compound; case; functional; remark; E_B(Cl 2p3/2) − E_B(Cl 2p3/2, Cl bonded to Sn in SnCl4 gas) [eV]
hydroxylated monoclinic HfO2(-111) surface (2.3 terminal OH/nm², 2.3 bridging OH/nm²); "Cl atom (bonded to Sn, and to Hf of the surface; Cl-Sn 2.57 Å, Cl-surface Hf 2.64 Å) of intact adsorbed SnCl4, coverage 0.76 per nm²"; PBEsol ΔSCF on r²SCAN+rVV10 geometries; "not checked against measurements; a bond of the surface opens"; -2.23